compound	case	functional	remark	result
In₂O₃ with an amorphous structure	In atom (bonded to 5 O; 3.16 Å from the defect) at an O vacancy (charge +2; the missing O was bonded to 3 In; nearest metals In at 2.5 Å, In at 2.9 Å, In at 3.2 Å, In at 3.6 Å and In at 3.8 Å)	LAK on r2SCAN geometries	such values missed their lab check, which had only other elements; a learned potential made the glass; includes a lasting rearrangement of the glass; the sign means little, as η is near 1	¹¹⁵In quadrupole coupling C_Q (eQV_zz/h) 327 MHz
sinoite (disilicon dinitride oxide)	Cu_{Si}	DFT-r2SCAN	the spin is unsure	local magnetic moment on the Cu atom in charge state 0, within its PAW sphere 0.96 Bohr magnetons; local magnetic moment on the Cu atom in charge state -1, within its PAW sphere 0.88 Bohr magnetons; local magnetic moment on the Cu atom in charge state -2, within its PAW sphere 0.64 Bohr magnetons